Simulation summary

With derived from the RPA on formation and cohesion (on r2SCAN's orbitals), we obtain for SnSc2 (P-62m, No. 189) a formation energy of a compound per Sn atom by the RPA of -1.59 eV.